Sc$_{3}$RhZn$_{2}$ (P4/mmm) by r2SCAN => unit-cell parameter a 3.279 Å, c 9.949 Å, density ρ 5.722 g/cm3, mean NN distance 2.831 Å, average distance from Sc to its 8 nearest neighbors 2.851 Å